TiSi4C5 (I-4m2) was studied in PET-OMat-S (machine-learned potential), where its elastic modulus C$_{44}$ equals 66.26 GPa.
Li9Pb4 (P63/mmc) was studied in PBE, where its atomic volume equals 20.5 Å³/atom.